1. ScIn4GaN6 (Cm), C substituting for N (site 5 of 6), 1 in 18: DFT-LDA net spin magnetization integrated over the cell 1 μB, maximum spin magnetic moment on a single atom 0.330 μB
2. scheelite-type LuVO4 (I41/a), Pt substituting for V, 1 in 4: DFT (PBEsol) net spin magnetization integrated over the cell 1 μB, maximum spin magnetic moment on a single atom 0.316 μB
3. rhombohedral bismuth ferrite, Te replacing Fe (Te_Fe), sublattice concentration 1/8: DFT-LDA (remark: doubtful: the moment doesn't fit the electron count, so bands are partly filled on this k-mesh) net spin magnetization integrated over the cell 4.274 μB, maximum spin magnetic moment on a single atom 3.556 μB
4. Rb₂VF₂Cl₄ (C2/m), O replacing Cl (O_Cl) (site 1 of 2), sublattice concentration 1/16: DFT (PBEsol) net spin magnetization integrated over the cell 3 μB, maximum spin magnetic moment on a single atom 0.761 μB
5. Li₂MgMnF₆ (R3), Pb replacing Li (Pb_Li) (site 1 of 2), sublattice concentration 1/8: r²SCAN+rVV10 net spin magnetization integrated over the cell 19 μB, maximum spin magnetic moment on a single atom 4.396 μB
6. Sc₂CrH₆ (Fm-3m), neutral vacancy on the H sublattice (V_H), 36-atom host supercell: DFT (PBEsol) net spin magnetization integrated over the cell 1 μB
7. InCr3VTe8 (R3m), neutral Te vacancy (next to 3 Cr and 1 In), 26-atom cell: HISS net spin magnetization integrated over the cell 20.52 μB, maximum spin magnetic moment on a single atom 3.622 μB
8. Ra2MgF6 (I4/mmm), neutral Ra vacancy, 45-atom cell: DFT (r2SCAN) net spin magnetization integrated over the cell 2 μB, maximum spin magnetic moment on a single atom 0.307 μB
9. ordered In₀.₅Ga₀.₅N (Cc), neutral vacancy on the Ga sublattice (V_Ga) (site 2 of 2), 32-atom host supercell: AM05 net spin magnetization integrated over the cell 2.942 μB, maximum spin magnetic moment on a single atom 0.467 μB
10. In₅GaP₅Sb (Pmm2), neutral vacancy on the In sublattice (V_In) (site 2 of 5), 24-atom host supercell: DFT-LDA (remark: doubtful) net spin magnetization integrated over the cell 0.204 μB, maximum spin magnetic moment on a single atom 0.034 μB
11. Na₆CoSe₄ (P6₃mc), neutral vacancy on the Na sublattice (V_Na) (16-fold site), 44-atom host supercell: r²SCAN+rVV10 net spin magnetization integrated over the cell 13 μB, maximum spin magnetic moment on a single atom 2.499 μB
12. ZnSnSb2 (I-42d), Mn substituting for Sn, 10% Mn: DFT (r2SCAN) (remark: doubtful: the moment doesn't fit the electron count, so bands are partly filled on this k-mesh) net spin magnetization integrated over the cell 3.778 μB, maximum spin magnetic moment on a single atom 4.260 μB
13. In₅GaAl₂As₈ (Pm), neutral vacancy on the Al sublattice (V_Al) (site 1 of 2), 32-atom host supercell: DFT (r2SCAN) (remark: doubtful: the moment doesn't fit the electron count, so bands are partly filled on this k-mesh) net spin magnetization integrated over the cell 0.857 μB, maximum spin magnetic moment on a single atom 0.220 μB
14. In2Ga5Sb7 (I-4m2), Hg substituting for Ga (site 2 of 3), 1 in 10: DFT (r2SCAN) (remark: doubtful) net spin magnetization integrated over the cell 0.409 μB, maximum spin magnetic moment on a single atom 0.048 μB
15. Fe₂P₂O₇ (ferrous pyrophosphate) (C2/m), Sb replacing P (Sb_P), sublattice concentration 1/6: vdW-DF-cx net spin magnetization integrated over the cell 24 μB, maximum spin magnetic moment on a single atom 3.651 μB
16. AtCl₃ (Cmc2₁), O replacing Cl (O_Cl) (site 3 of 3), sublattice concentration 1/24: rev-vdW-DF2 net spin magnetization integrated over the cell 0.916 μB, maximum spin magnetic moment on a single atom 0.297 μB
17. VP2O7 (P1), Cl substituting for O (site 2 of 4), 1 in 28: DFT (PBEsol) (remark: doubtful: it relaxed to a cell whose proportions differ from the given one's by over 8%) net spin magnetization integrated over the cell 5 μB, maximum spin magnetic moment on a single atom 1.216 μB
18. InAl₂N₃ (R3), neutral vacancy on the Al sublattice (V_Al) (site 2 of 2), 24-atom host supercell: r²SCAN+D4 net spin magnetization integrated over the cell 3 μB, maximum spin magnetic moment on a single atom 0.625 μB
19. CaZn₇O₈ (P3m1), Li replacing Zn (Li_Zn) (site 1 of 3), doped with 14.3% lithium: DFT (r2SCAN) (remark: doubtful) net spin magnetization integrated over the cell 0.409 μB, maximum spin magnetic moment on a single atom 0.053 μB
20. Sr₂ZrO₄ (Pbam), P replacing O (P_O) (5-fold site), sublattice concentration 1/16: DFT (r2SCAN) net spin magnetization integrated over the cell 1 μB, maximum spin magnetic moment on a single atom 0.552 μB
21. Rb₂LiLuCl₆ (Fm-3m), neutral vacancy on the Li sublattice (V_Li), 40-atom host supercell: PBEsol+D3 (remark: doubtful: the moment doesn't fit the electron count, so bands are partly filled on this k-mesh) net spin magnetization integrated over the cell 0.698 μB, maximum spin magnetic moment on a single atom 0.057 μB
22. inverse perovskite Ca₃SnO, P replacing Sn (P_Sn), sublattice concentration 1/8: DFT (PBEsol) (remark: doubtful) net spin magnetization integrated over the cell 0.244 μB, maximum spin magnetic moment on a single atom 0.005 μB
23. GeCu₂O₄ (Fddd), W replacing Ge (W_Ge), sublattice concentration 1/4: PBEsol+U net spin magnetization integrated over the cell 0.000 μB, maximum spin magnetic moment on a single atom 0.570 μB
24. Mg₃Zn₃S₂Te₄ (P1), Bi replacing Mg (Bi_Mg) (next to 2 S and 2 Te), sublattice concentration 1/9: DFT (PBEsol) net spin magnetization integrated over the cell 0.941 μB, maximum spin magnetic moment on a single atom 0.238 μB
25. CrN₂ (chromium dinitride) (P6₃/mmc), neutral vacancy on the Cr sublattice (V_Cr), 54-atom host supercell: DFT (r2SCAN) net spin magnetization integrated over the cell 0.000 μB, maximum spin magnetic moment on a single atom 0.554 μB
26. Al3PAs2 (I-4m2), neutral H interstitial, 30-atom cell: DFT (PBEsol) (remark: doubtful) net spin magnetization integrated over the cell 0.407 μB, maximum spin magnetic moment on a single atom 0.040 μB
27. CaAl₂O₄ (monocalcium aluminate) (P2₁/m), Cr replacing Al (Cr_Al) (site 2 of 2), sublattice concentration 1/8: DFT (r2SCAN) net spin magnetization integrated over the cell 3 μB, maximum spin magnetic moment on a single atom 2.491 μB
28. In₂GaSe₂S (P3m1), P replacing Se (P_Se) (site 2 of 4), sublattice concentration 1/16: DSH net spin magnetization integrated over the cell 1 μB, maximum spin magnetic moment on a single atom 0.251 μB
29. Ca₂MgO₃ (P-3m1), P replacing O (P_O) (next to 3 Ca and 3 Mg), sublattice concentration 1/12: TASK net spin magnetization integrated over the cell 1 μB, maximum spin magnetic moment on a single atom 0.338 μB
30. Ti₂Mo₂S₇Te (P3m1), neutral Te on the S site (Te_S) (site 6 of 7), 36-atom host supercell: HSE06+D3(BJ) (remark: doubtful) net spin magnetization integrated over the cell 2.546 μB
31. CuHg₂GaTe₄ (I-42m), Ni replacing Cu (Ni_Cu), sublattice concentration 1/4: DFT (r2SCAN) net spin magnetization integrated over the cell 1.074 μB, maximum spin magnetic moment on a single atom 0.834 μB
32. GaAl₄P₂As₃ (Imm2), neutral vacancy on the Al sublattice (V_Al) (site 2 of 4), 30-atom host supercell: BEEF-vdW (remark: doubtful: the moment doesn't fit the electron count, so bands are partly filled on this k-mesh) net spin magnetization integrated over the cell 1.265 μB, maximum spin magnetic moment on a single atom 0.175 μB